{"formula": "(CH3)3CNH(ads) on hex. MoSi2(10-11) (Si-term.)", "xc": "optB88-vdW//rev-vdW-DF2", "remark": "the same calculation in rev-vdW-DF2 missed its lab check", "formation energy (against CH4(g), NH3(g) and H2(g)) [eV]": 1.18}
{"formula": "low-density a-InGaZnO4 model with ρ = 4.75 g·cm⁻³", "case": "In atom (neighbours O at 2.06, 2.09, 2.11 and 2.12 Å; nearest metal Ga at 3.12 Å; 2.24 Å from the defect) at an O vacancy (charge +1; the missing O was bonded to 3 In; nearest metals In at 2.0 Å, In at 2.2 Å, In at 2.3 Å, Ga at 3.3 Å and Ga at 3.7 Å)", "xc": "HSE06 on r2SCAN geometries", "remark": "a learned potential made the glass; this form is never the stable one in HSE06", "net s spin on the atom (in its PAW sphere) [electrons]": 0.016, "net p spin on the atom (in its PAW sphere) [electrons]": 0.010, "net d spin on the atom (in its PAW sphere) [electrons]": 0.005}